DFT results

At the r2SCAN+rVV10 level, Mg2CdZnSe4 (magnesium cadmium zinc selenide) [I-42m] shows an average phonon frequency of the Mg atoms of 254 cm-1, an average phonon frequency of the Cd atoms of 100 cm-1, an average phonon frequency of the Zn atoms of 143 cm-1 and an average phonon frequency of the Se atoms of 145 cm-1.